First-principles data

According to r²SCAN on HSE06 geometries, Al on B's site next to C on B's site in h-BN (P63/mmc) (at the measured lattice, charge 0, spin 1/2, about C1 symmetry) has a total aluminum spin population of 0.02 electrons, a total boron spin population of 0.31 electrons, a total carbon spin population of 0.54 electrons and a total nitrogen spin population of 0.13 electrons.
According to PBEsol ΔSCF on r²SCAN+rVV10 geometries, a C atom (in C8H24N4Ta; bonded to 3 H and N; one of 8 alike) of reacted Ta(NMe2)5 (split into C8H24N4Ta (on Ge) and C2H6N (on Ge)) on pristine p(2×2)-reconstructed Ge(100) with buckled dimers (adsorbate coverage of 0.78 per nm²) (remark: its lab check passed, but had no case like this; other products may be lower) has a C 1s binding energy (referenced to the vacuum level of the adsorbate-free surface, calibrated to one measured line) of 290.97 eV.